First-principles data

compound, symmetry, case, functional, remark, result
baddeleyite-type hafnium oxide, -, "substitutional Li impurity at the Hf site (LiHf), total spin moment of 1 μB in the 0 charge state and 0 μB in the -1 charge state", HSE06, "the host also self-traps holes; from an extrapolated curve; such barriers missed their lab check, and real ones can be far lower", classical hole capture barrier at charge -1 from the configuration coordinate diagram 0.00 eV; Marcus barrier for hole capture in charge state -1 0.00 eV
silicon, -, "H–vacancy defect pair (H_i–V_Si), total spin moment of 0 μB in the +1 charge state and 1 μB in the 0 charge state", r²SCAN, "the carrier changes its orbital on the way; from an extrapolated curve; such barriers missed their lab check, and real ones can be far lower", "Eb,n (classical, CC diagram, q = +1 before capture) 0.93 eV"
β-silicon nitride, -, "substitutional B impurity at the Si site (BSi), total spin moment of 1 μB in the 0 charge state and 0 μB in the -1 charge state", r²SCAN, "from an extrapolated curve; such barriers missed their lab check, and real ones can be far lower", classical hole capture barrier at charge -1 from the configuration coordinate diagram 0.03 eV; Marcus barrier for hole capture in charge state -1 0.04 eV
β-gallium oxide, C2/m, "H–vacancy defect pair (H_i–V_O), on O bonded to 4 Ga at 2.01 Å on average, magnetization 0 μB per cell at charge +3 and 1 μB per cell at charge +2, not the lowest-energy form at charge +2", HSE06, "one charge is never the lowest (negative U); the pair isn't bound at some charges; from an extrapolated curve; such barriers missed their lab check, and real ones can be far lower", "Eb,n (classical, CC diagram, q = +3 before capture) 0.03 eV; Marcus barrier for electron capture in charge state +3 0.04 eV"
4H-silicon carbide, -, "substitutional Ca impurity at the Si site (CaSi), at a cubic (k) Si lattice site, total spin moment 1 μB in the -1 charge state and 0 μB in the -2 charge state", HISS, "such barriers missed their lab check, and real ones can be far lower", "Eb,n (classical, CC diagram, q = -1 before capture) 0.85 eV; Marcus barrier for electron capture in charge state -1 0.81 eV; Marcus barrier for hole capture in charge state -2 0.88 eV"
gallium nitride, -, "substitutional Sr impurity at the Ga site (SrGa), total spin moment of 1 μB in the 0 charge state and 0 μB in the -1 charge state", r²SCAN, "from an extrapolated curve; such barriers missed their lab check, and real ones can be far lower", classical hole capture barrier at charge -1 from the configuration coordinate diagram 0.01 eV
InGaZnO4, P2/m, "N on O's site next to a vacancy of O, with its cations ordered, on the O site with 2 Ga + 2 Zn neighbours at a mean 2.03 Å and the O site with 3 In + 1 Zn neighbours at a mean 2.12 Å, net spin 1 μB at charge +2 and 0 μB at charge +1, in a metastable form at charge +1", HISS, "the pair isn't bound at some charges; such barriers missed their lab check, and real ones can be far lower", "Eb,n (classical, CC diagram, q = +2 before capture) 0.15 eV; Marcus barrier for electron capture in charge state +2 0.09 eV; classical hole capture barrier at charge +1 from the configuration coordinate diagram 0.22 eV; Marcus barrier for hole capture in charge state +1 0.19 eV"
α-alumina, -, "Ru interstitial defect (Ru_i), spin magnetic moments of 1 and 0 μB in charge states +3 and +2, respectively, metastable in charge state +3", HISS, "from an extrapolated curve; such barriers missed their lab check, and real ones can be far lower", classical hole capture barrier at charge +2 from the configuration coordinate diagram 0.30 eV
germanium, -, "Ti on a lattice site (TiGe), total spin moment of 0 μB in the 0 charge state and 1 μB in the -1 charge state", DD-r2SCAN, "such barriers missed their lab check, and real ones can be far lower", "Eb,n (classical, CC diagram, q = 0 before capture) 0.58 eV; Marcus barrier for electron capture in charge state 0 0.52 eV; classical hole capture barrier at charge -1 from the configuration coordinate diagram 1.27 eV; Marcus barrier for hole capture in charge state -1 1.34 eV"
magnesium oxide, -, "substitutional S impurity at the O site (SO), total spin moment of 1 μB in the +1 charge state and 0 μB in the 0 charge state", HISS, "the carrier changes its orbital on the way; from an extrapolated curve; such barriers missed their lab check, and real ones can be far lower", classical hole capture barrier at charge 0 from the configuration coordinate diagram 0.00 eV
monoclinic ZrO2, P21/c, "S on O's site, on the O site with 3 Zr neighbours at a mean 2.09 Å, net spin 0 μB at charge +6 and 1 μB at charge +5, in a metastable form at charge +5", DD-r2SCAN, "it has rearranged away from the named sites; one charge is never the lowest (negative U); an unsure charge correction; from an extrapolated curve; such barriers missed their lab check, and real ones can be far lower", "Eb,n (classical, CC diagram, q = +6 before capture) 0.17 eV; Marcus barrier for electron capture in charge state +6 0.10 eV"
α-quartz silica, P3221, "substitutional Zr impurity at the Si site (ZrSi), total spin moment of 0 μB in the 0 charge state and 1 μB in the -1 charge state", HISS, "the same atoms are lower as another defect; such barriers missed their lab check, and real ones can be far lower", "Eb,n (classical, CC diagram, q = 0 before capture) 0.17 eV"